With ωB97X-D3(BJ), we obtain for gaseous MoOBr (name: bromooxomolybdenum) a zero-point energy of 0.092 eV.
Calculations on gaseous GeF(NH2)3 (name: triaminofluorogermane) with ωB97X-D3(BJ) yield a Ge-F distance of 1.759 Å, a Ge-N distance (center to ligand) of 1.812 Å, a F-Ge-N angle of 108 degrees and a N-Ge-N angle of 111 degrees.